DFT results

DD-PBE0 on HSE06 geometries predicts that Ti on Al's site next to interstitial H in wurtzite AlN [P63mc] (charge +1, spin 1/2, about Cs symmetry, nucleus: Al with 4 N at 1.86 to 1.98 Å and 1 H at 2.08 Å, 3.07 Å from the atom with the most spin) (remark: this charge is never the stable one; the isotropic part lacks core polarization) has an isotropic ²⁷Al hyperfine coupling a of 7.85 MHz and an axial ²⁷Al hyperfine coupling b (A∥ = a + 2b) of 0.49 MHz.

r2SCAN with semicore states predicts that an O atom (bonded to 1 In and 3 Zn at 1.98 to 2.13 Å) (the higher in coupling of 2 such) in amorphous ternary oxide containing indium and zinc in a mole ratio of 1 to 5 (defect-free, quenched sample 6) (remark: such values missed their lab check; a learned potential made the glass) has a quadrupole coupling C_Q of ¹⁷O of 3.21 MHz.

transition-state theory on r2SCAN+rVV10 gives the reaction Y-O-H* + ZrCl4 → Y-O-ZrCl3* + HCl (next cycle's ligand exchange; following O-H* + YCp3 → O-Y(C5H5)2* + CpH and then O-Y(C5H5)2* + H2O → O-Y(C5H5)(OH)* + CpH and then O-Y(C5H5)(OH)* + H2O → O-Y(OH)2* + CpH; the grafted Y is bonded to three O and one OH of the surface) on hydroxylated α-cristobalite SiO2(101) (single silanols, 4.9 OH/nm²) (1.63 nm² cell) (remark: this method missed its lab check on barriers; a surface group had already gained or lost an atom, unlike in the equation; the products lie above the transition state; the starting fragment isn't quite the equation's) a log10 of the rate constant of crossing the barrier in s⁻¹ (from the adsorbed state, 100 °C) of -2.7, a log10 of the rate constant of crossing the barrier in s⁻¹ (from the adsorbed state, 200 °C) of 0.5, a log10 of the rate constant of crossing the barrier in s⁻¹ (from the adsorbed state, 300 °C) of 2.6 and a log10 of the rate constant of crossing the barrier in s⁻¹ (from the adsorbed state, 400 °C) of 4.0.

LDA gives perovskite BaTiO3 with 1 substitutional Ga_Ti and 1 interstitial H in 8 formula units (lowest arrangement found, stress-free, space group P1, pseudocubic axes a ≤ b ≤ c, single domain at 0 K and fixed strain) (remark: the same calculation in r2SCAN+rVV10 missed its lab check; the cell is polar, so this may be a frozen ferroelectric's response) a permittivity between fields of ±1 MV/cm (along a) of 149, a polarization induced by 1 MV/cm (along a, in the stiffer sense) of 12.44 μC/cm², an energy density stored at 1 MV/cm (along a, in the stiffer sense) of 5.44 J/cm³, a polarization induced by 1 MV/cm (along a, in the softer sense) of 13.74 μC/cm² and an energy density stored at 1 MV/cm (along a, in the softer sense) of 4.33 J/cm³.